DFT results

We ran PBEsol on HSE06 geometries on a Si vacancy (charge -1; spin moment 1 μB; 6.7 Å into the Si from the interface; nearest its centre are Si at 1.9 Å, Si at 1.9 Å and Si at 2.1 Å) in a stack of SiO2 on Si(110) (remark: atoms' shifts narrowly missed their lab check; one small model of the interface) and found that its initial-state Si 2p binding-energy shift caused by the defect (mean over 2 atoms 1.9 Å from the defect's centre) is 0.29 eV, its initial-state Si 2p binding-energy shift caused by the defect (one atom 2.1 Å from the defect's centre) is -0.64 eV, its initial-state Si 2p binding-energy shift caused by the defect (one atom 2.2 Å from the defect's centre) is -0.42 eV, its initial-state Si 2p binding-energy shift caused by the defect (one atom 3.4 Å from the defect's centre) is -0.07 eV, its initial-state Si 2p binding-energy shift caused by the defect (one atom 3.5 Å from the defect's centre) is 0.06 eV and its initial-state Si 2p binding-energy shift caused by the defect (mean over 2 atoms 3.8 Å from the defect's centre, the 3rd highest in value of 3 sorts there) is -0.43 eV.